Computed values

Q: What does hybrid DFT (HSE06) give for B on C's site next to Mg on Si's site in 4H-SiC (P63mc) (on the quasi-cubic site of C and the quasi-cubic site of Si, net spin 2 μB at charge +1 and 1 μB at charge 0, in a metastable form at charge 0) (remark: one charge is never the lowest (negative U))?
A: The mass-weighted atomic displacement between the relaxed +1 and 0 charge states is 1.01 amu^½ Å and the maximum displacement of any atom between the q = +1 and q = 0 geometries is 0.09 Å.

Task: estimate the HISS result for Zr-site Cd in m-ZrO2 (total spin moment of 2 μB in the +2 charge state and 1 μB in the +1 charge state) (remark: the same atoms are lower as another defect).
Answer: mass-weighted atomic displacement between the relaxed +2 and +1 charge states 3.03 amu^½ Å and maximum displacement of any atom between the q = +2 and q = +1 geometries 0.17 Å

Q: What does hybrid DFT (HSE06) give for Al-site C in corundum (Al2O3) (total spin moment of 1 μB in the 0 charge state and 0 μB in the -1 charge state) (remark: it has rearranged away from the named sites)?
A: The mass-weighted atomic displacement between the relaxed 0 and -1 charge states is 2.53 amu^½ Å and the maximum displacement of any atom between the q = 0 and q = -1 geometries is 0.34 Å.

Task: estimate the HISS result for the complex formed by Zn-site Li and In-site Sn in InGaZnO4 (No. 10) (ordered cation arrangement, at the In site with 6 O nearest neighbours, mean distance 2.19 Å, net magnetization 1 μB in charge state +1 and 0 μB in charge state 0, metastable structure in charge state +1) (remark: the pair isn't bound at some charges).
Answer: mass-weighted atomic displacement between the relaxed +1 and 0 charge states 3.01 amu^½ Å and maximum displacement of any atom between the q = +1 and q = 0 geometries 0.16 Å

Task: estimate the HISS result for B-site Mg in hexagonal BN (total spin moment of 2 μB in the +1 charge state and 1 μB in the 0 charge state) (remark: it has rearranged away from the named sites).
Answer: mass-weighted atomic displacement between the relaxed +1 and 0 charge states 1.34 amu^½ Å and maximum displacement of any atom between the q = +1 and q = 0 geometries 0.13 Å

Task: estimate the hybrid DFT (HSE06) result for N on C's site next to interstitial H in C (Fd-3m) (net spin 1 μB at charge +1 and 0 μB at charge 0).
Answer: mass-weighted atomic displacement between the relaxed +1 and 0 charge states 0.61 amu^½ Å and maximum displacement of any atom between the q = +1 and q = 0 geometries 0.13 Å

Q: What does HISS give for Mg on Al's site next to a vacancy of Al in wurtzite AlN (P63mc) (net spin 3 μB at charge -1 and 2 μB at charge -2) (remark: the spin is unsure; the pair isn't bound at some charges)?
A: The mass-weighted atomic displacement between the relaxed -1 and -2 charge states is 1.21 amu^½ Å and the maximum displacement of any atom between the q = -1 and q = -2 geometries is 0.14 Å.

Task: estimate the DFT (r2SCAN) result for O-site N in anatase TiO2 (spin magnetic moments of 2 and 1 μB in charge states +3 and +2, respectively, metastable in charge state +2) (remark: one charge is never the lowest (negative U)).
Answer: mass-weighted atomic displacement between the relaxed +3 and +2 charge states 2.39 amu^½ Å and maximum displacement of any atom between the q = +3 and q = +2 geometries 0.32 Å

Task: estimate the DFT (r2SCAN) result for the complex formed by Hf-site Si and the O vacancy in ordered Hf0.5Zr0.5O2 (No. 7) (at an O site coordinated by 2 Hf and 1 Zr (mean distance 2.11 Å), magnetic moment 0 μB in charge state +2 and 1 μB in charge state +1) (remark: one charge is never the lowest (negative U)).
Answer: mass-weighted atomic displacement between the relaxed +2 and +1 charge states 3.47 amu^½ Å and maximum displacement of any atom between the q = +2 and q = +1 geometries 0.22 Å

Q: What does HISS give for the complex formed by a substitutional Ge dopant and a substitutional Se dopant in c-Si (total spin moment of 1 μB in the +1 charge state and 0 μB in the 0 charge state)?
A: The mass-weighted atomic displacement between the relaxed +1 and 0 charge states is 0.35 amu^½ Å and the maximum displacement of any atom between the q = +1 and q = 0 geometries is 0.02 Å.

Q: What does hybrid DFT (HSE06) give for V_O near the SiO2/polar-face 4H-SiC interface (model 3) (1.1 Å into the a-SiO2 from interface 1, (0001) Si face of 4H-SiC in contact with SiO2, bonded to 2 Si) (remark: one site in one model; this method missed its lab check)?
A: The ΔQ between the relaxed geometries of charge states +2 and 0 is 9.7 amu^½ Å.

Task: estimate the DD-r2SCAN result for the complex formed by Si-site Hf and the N vacancy in beta-Si3N4 (No. 176) (3-fold Si-coordinated N site, mean distance 1.73 Å, total magnetic moment 0 μB for q = +3 and 1 μB for q = +2, metastable configuration for q = +2) (remark: one charge is never the lowest (negative U)).
Answer: mass-weighted atomic displacement between the relaxed +3 and +2 charge states 3.79 amu^½ Å and maximum displacement of any atom between the q = +3 and q = +2 geometries 0.64 Å

Task: estimate the DD-r2SCAN result for Ca on Hf's site next to a vacancy of O in monoclinic HfO2 (P21/c) (on the O site with 3 Hf neighbours at a mean 2.08 Å, net spin 0 μB at charge +2 and 1 μB at charge +1, in a metastable form at charge +2) (remark: may be a broken-symmetry spin state; one charge is never the lowest (negative U)).
Answer: mass-weighted atomic displacement between the relaxed +2 and +1 charge states 3.48 amu^½ Å and maximum displacement of any atom between the q = +2 and q = +1 geometries 0.15 Å

Task: estimate the DFT (r2SCAN) result for the complex formed by N-site O and the Ga vacancy in wurtzite GaN (total spin moment of 1 μB in the -1 charge state and 0 μB in the -2 charge state).
Answer: mass-weighted atomic displacement between the relaxed -1 and -2 charge states 1.43 amu^½ Å and maximum displacement of any atom between the q = -1 and q = -2 geometries 0.09 Å

Task: estimate the HISS result for the Y vacancy in cubic Y2O3 (Y site with O coordination number 6 and average bond distance 2.28 Å, supercell moment 1 μB for charge 0, 0 μB for charge -1) (remark: one charge is never the lowest (negative U)).
Answer: mass-weighted atomic displacement between the relaxed 0 and -1 charge states 2.92 amu^½ Å and maximum displacement of any atom between the q = 0 and q = -1 geometries 0.14 Å

Task: estimate the hybrid DFT (HSE06) result for O interstitial defect in the vicinity of the orthorhombic Hf0.5Zr0.5O2(100)/a-SiO2 interface (d = 0.8 Å into a-SiO2 (interface 2), coordination 1 O + 1 Si for charge +2 and 1 Hf + 2 Si for charge -2) (remark: one site in one model; includes a wider rearrangement of the stack; its rebonding leaves an atom further out short of a bond; this method missed its lab check; includes rebonding).
Answer: ΔQ between the relaxed geometries of charge states +2 and +1 10.6 amu^½ Å

Q: What does DD-r2SCAN give for S on O's site next to Sn on Si's site in alpha-quartz SiO2 (P3221) (net spin 1 μB at charge +1 and 0 μB at charge 0)?
A: The mass-weighted atomic displacement between the relaxed +1 and 0 charge states is 4.91 amu^½ Å and the maximum displacement of any atom between the q = +1 and q = 0 geometries is 0.35 Å.

Task: estimate the DD-r2SCAN result for Mg-site vanadium in periclase (MgO) (total spin moment of 1 μB in the +2 charge state and 2 μB in the +1 charge state).
Answer: mass-weighted atomic displacement between the relaxed +2 and +1 charge states 1.23 amu^½ Å and maximum displacement of any atom between the q = +2 and q = +1 geometries 0.15 Å

Q: What does hybrid DFT (HSE06) give for the complex formed by Ga-site Ti and the O vacancy in β-Ga2O3 (Ga site: 6-fold O coordination, mean distance 2.00 Å, O site: 4-fold Ga coordination, mean distance 2.01 Å, net moment 1 μB (q = +2) and 0 μB (q = +1), metastable geometry for q = +1) (remark: one charge is never the lowest (negative U); it has rearranged away from the named sites; the pair isn't bound at some charges)?
A: The mass-weighted atomic displacement between the relaxed +2 and +1 charge states is 12.31 amu^½ Å and the maximum displacement of any atom between the q = +2 and q = +1 geometries is 1.36 Å.

Q: What does hybrid DFT (HSE06) give for C on Ge's site next to P on Ge's site in diamond-cubic Ge (Fd-3m) (net spin 1 μB at charge 0 and 0 μB at charge -1) (remark: the pair isn't bound at some charges)?
A: The mass-weighted atomic displacement between the relaxed 0 and -1 charge states is 1.51 amu^½ Å and the maximum displacement of any atom between the q = 0 and q = -1 geometries is 0.15 Å.

Q: What does DD-r2SCAN give for the S vacancy in cubic ZnS (total spin moment of 1 μB in the +1 charge state and 0 μB in the 0 charge state) (remark: one charge is never the lowest (negative U))?
A: The mass-weighted atomic displacement between the relaxed +1 and 0 charge states is 10.11 amu^½ Å and the maximum displacement of any atom between the q = +1 and q = 0 geometries is 0.66 Å.

Q: What does HISS give for the complex formed by O-site N and a H interstitial defect in bixbyite In2O3 (No. 206) (spin magnetic moments of 1 and 0 μB in charge states +3 and +2, respectively, metastable in charge state +2) (remark: it has rearranged away from the named sites; one charge is never the lowest (negative U); the pair isn't bound at some charges)?
A: The mass-weighted atomic displacement between the relaxed +3 and +2 charge states is 4.15 amu^½ Å and the maximum displacement of any atom between the q = +3 and q = +2 geometries is 0.39 Å.

Task: estimate the HISS result for O-site N in α-quartz GeO2 (No. 152) (spin magnetic moments of 1 and 2 μB in charge states +2 and +1, respectively, metastable in charge state +1) (remark: it has rearranged away from the named sites; the same atoms are lower as another defect).
Answer: mass-weighted atomic displacement between the relaxed +2 and +1 charge states 8.46 amu^½ Å and maximum displacement of any atom between the q = +2 and q = +1 geometries 0.45 Å

Q: What does hybrid DFT (HSE06) give for interstitial H near the interfaces of the Hf0.5Zr0.5O2/SiO2/Si(001) structure (0.6 Å into amorphous SiO2 from interface 2, the first SiO2/Hf0.5Zr0.5O2 interface, bonded to 1 O at charge +1 and to 1 Hf at charge -1) (remark: one site in one model; its depth differs with its charge; this method missed its lab check; includes rebonding)?
A: The ΔQ between the relaxed geometries of charge states +1 and -1 is 13.0 amu^½ Å.